Calculated properties

AlH(dmap) adsorbed on Al/Ni-terminated NiAl(110), dmap: 1-dimethylamino-2-propoxide
functional: rev-vdW-DF2
internal Al-N bond length of the adsorbate: 2.14 Å
max. C-N bond length (adsorbate): 1.49 Å
internal Al-H bond length of the adsorbate: 1.61 Å